At the r2SCAN-D4//ωB97X-D3(BJ) level, e + Ru(OH) → Ru+ + OH- + e (ion-pair production, gas phase) (remark: not checked against measurements; an atom's spin-orbit lowering may be too small) shows a thermochemical threshold energy at 0 K of 9.25 eV.
According to B2GP-PLYP-D3(BJ)//ωB97X-D3(BJ), the gas-phase dissociative ionization e⁻ + PH2Et → PHEt⁺ (rearranged) + H + 2 e⁻ (remark: not checked against measurements) has a thermochemical threshold energy at 0 K of 11.32 eV.
At the CCSD(T)//ωB97X-D3(BJ) level, the gas-phase dissociative electron attachment e⁻ + AlH2(OSiMe3) → AlH2⁻ + OSiMe3 (remark: not checked against measurements) shows a thermochemical threshold energy at 0 K of 4.78 eV.
According to B2GP-PLYP-D3(BJ)//ωB97X-D3(BJ), the loss of F⁻ from MoFCl5 on gas-phase electron attachment to leave neutral MoCl5 (remark: not checked against measurements) has a thermochemical threshold energy at 0 K of -0.36 eV.
According to CCSD(T)//ωB97X-D3(BJ), the formation of the InBrI⁺/Br⁻ ion pair in electron collisions with free InBr2I molecules (remark: not checked against measurements) has a thermochemical threshold energy at 0 K of 7.45 eV.
According to PBE0-D3(BJ)//ωB97X-D3(BJ), the gas-phase dissociative ionization e⁻ + HfCp(NMe2)3 → Hf(NMe2)3⁺ + Cp + 2 e⁻ (remark: not checked against measurements) has a thermochemical threshold energy at 0 K of 9.46 eV.
According to PBE0-D3(BJ)//ωB97X-D3(BJ), the gas-phase dissociative electron attachment e⁻ + WF5(NHtBu) → WF4(NHtBu)⁻ + F (remark: not checked against measurements) has a thermochemical threshold energy at 0 K of 2.91 eV.
According to ωB97M-V//ωB97X-D3(BJ), dissociative electron attachment to gas-phase BeF yielding F⁻ and Be (remark: not checked against measurements) has a thermochemical threshold energy at 0 K of 2.34 eV.
At the r2SCAN-D4//ωB97X-D3(BJ) level, the gas-phase dissociative electron attachment e⁻ + SiCl2(OMe2) → SiCl(OMe2) + Cl⁻ (remark: not checked against measurements) shows a thermochemical threshold energy at 0 K of 0.80 eV.
According to B2GP-PLYP-D3(BJ)//ωB97X-D3(BJ), the gas-phase ion-pair formation e⁻ + GaH(OEt) → GaH⁻ + OEt⁺ (rearranged) + e⁻ (remark: not checked against measurements) has a thermochemical threshold energy at 0 K of 8.64 eV.
At the ωB97M-V//ωB97X-D3(BJ) level, the gas-phase DEA pathway of La(OH)3 with La(OH)2⁻ as the ionic fragment and OH as the neutral fragment (remark: not checked against measurements) shows a thermochemical threshold energy at 0 K of 4.69 eV.
At the B2GP-PLYP-D3(BJ)//ωB97X-D3(BJ) level, the gas-phase dissociative ionization e⁻ + GeMe3(OMe) → GeMe3⁺ + OCH3 + 2 e⁻ (remark: not checked against measurements) shows a thermochemical threshold energy at 0 K of 10.31 eV.
According to PBE0-D3(BJ)//ωB97X-D3(BJ), the appearance of H⁺ from gaseous RuHCl3 under electron impact (co-products: RuCl3 + 2 e⁻) (remark: not checked against measurements; a ground state's spin is unsure) has a thermochemical threshold energy at 0 K of 15.85 eV.
At the CCSD(T)//ωB97X-D3(BJ) level, the gas-phase dissociative ionization e⁻ + MoMe3 → MoMe2 + CH3⁺ + 2 e⁻ (remark: not checked against measurements) shows a thermochemical threshold energy at 0 K of 12.29 eV.
According to B2GP-PLYP-D3(BJ)//ωB97X-D3(BJ), the gas-phase dissociative ionization e⁻ + Mo(NtBu)2(OH) → Mo(NtBu)2⁺ + OH + 2 e⁻ (remark: not checked against measurements; spin-contaminated) has a thermochemical threshold energy at 0 K of 11.32 eV.
According to r2SCAN-D4//ωB97X-D3(BJ), the process e⁻ + Zn(NH2)2 → Zn(NH2) + NH2⁻ (dissociative attachment, gas phase) (remark: not checked against measurements) has a thermochemical threshold energy at 0 K of 2.91 eV.
According to PBE0-D3(BJ)//ωB97X-D3(BJ), the gas-phase dissociative electron attachment e⁻ + Zn(CH2Ph)Cl → Zn(CH2Ph) + Cl⁻ (remark: not checked against measurements) has a thermochemical threshold energy at 0 K of 0.95 eV.
According to B2GP-PLYP-D3(BJ)//ωB97X-D3(BJ), the gas-phase dissociative ionization e⁻ + IrMeCl2 → IrMeCl + Cl⁺ + 2 e⁻ (remark: not checked against measurements; a ground state's spin is unsure) has a thermochemical threshold energy at 0 K of 16.49 eV.
According to B2GP-PLYP-D3(BJ)//ωB97X-D3(BJ), the gas-phase dissociative ionization e⁻ + InMe2(SiMe3) → InMe2⁺ + SiMe3 + 2 e⁻ (remark: not checked against measurements) has a thermochemical threshold energy at 0 K of 8.44 eV.
According to r2SCAN-D4//ωB97X-D3(BJ), the gas-phase dissociative electron attachment e⁻ + NbOF3 → NbOF2 + F⁻ (remark: not checked against measurements) has a thermochemical threshold energy at 0 K of 3.02 eV.
At the r2SCAN-D4//ωB97X-D3(BJ) level, the gas-phase dissociative ionization e⁻ + Ru(dmpd)2 → Ru(dmpd)⁺ + dmpd + 2 e⁻ (dmpd: 2,4-dimethylpentadienyl) (remark: not checked against measurements) shows a thermochemical threshold energy at 0 K of 10.12 eV.
According to PBE0-D3(BJ)//ωB97X-D3(BJ), the gas-phase reaction e + SiCl(OH)2 → OH⁺ + SiCl(OH) + 2e (remark: not checked against measurements) has a thermochemical threshold energy at 0 K of 16.43 eV.
According to B2GP-PLYP-D3(BJ)//ωB97X-D3(BJ), the gas-phase dissociative electron attachment e⁻ + CrO2H(OiPr) → Cr(O)H(OiPr) + O⁻ (remark: not checked against measurements; the double hybrid and the other functionals disagree; spin-contaminated) has a thermochemical threshold energy at 0 K of 4.76 eV.
At the B2GP-PLYP-D3(BJ)//ωB97X-D3(BJ) level, the process e⁻ + Te(NCO)2 → Te(NCO) + NCO⁻ (dissociative attachment, gas phase) (remark: not checked against measurements) shows a thermochemical threshold energy at 0 K of -1.01 eV.
According to CCSD(T)//ωB97X-D3(BJ), the gas-phase dissociative ionization e⁻ + LaH(OMe)2 → LaH(OMe) + OCH3⁺ (rearranged) + 2 e⁻ (remark: not checked against measurements) has a thermochemical threshold energy at 0 K of 11.98 eV.
According to CCSD(T)//ωB97X-D3(BJ), the I-loss channel forming NiH⁻ in DEA to gaseous NiHI (remark: not checked against measurements; a ground state's spin is unsure) has a thermochemical threshold energy at 0 K of 1.71 eV.
According to PBE0-D3(BJ)//ωB97X-D3(BJ), the gas-phase ion-pair formation e⁻ + SiCpCl2 → SiCl2⁻ + Cp⁺ + e⁻ (remark: not checked against measurements) has a thermochemical threshold energy at 0 K of 8.35 eV.
According to B2GP-PLYP-D3(BJ)//ωB97X-D3(BJ), the gas-phase dissociative electron attachment e⁻ + Hf(MeCp)2Me(OMe) → Hf(MeCp)2Me⁻ + OCH3 (remark: not checked against measurements) has a thermochemical threshold energy at 0 K of 4.48 eV.
According to PBE0-D3(BJ)//ωB97X-D3(BJ), the reaction TeH(CH=CH2)(g) + e⁻ → TeH(g) + C2H3⁻(g) (remark: not checked against measurements) has a thermochemical threshold energy at 0 K of 2.05 eV.
According to PBE0-D3(BJ)//ωB97X-D3(BJ), the gas-phase dissociative electron attachment e⁻ + SeHMe → SeH⁻ + CH3 (remark: not checked against measurements) has a thermochemical threshold energy at 0 K of 0.56 eV.
At the B2GP-PLYP-D3(BJ)//ωB97X-D3(BJ) level, the gas-phase dissociative ionization e⁻ + BMeI → BI + CH3⁺ + 2 e⁻ (remark: not checked against measurements) shows a thermochemical threshold energy at 0 K of 12.83 eV.
At the CCSD(T)//ωB97X-D3(BJ) level, the gas-phase ion-pair formation e⁻ + BMe2(NSi2H6) → BMe(NSi2H6)⁺ + CH3⁻ + e⁻ (remark: not checked against measurements) shows a thermochemical threshold energy at 0 K of 9.74 eV.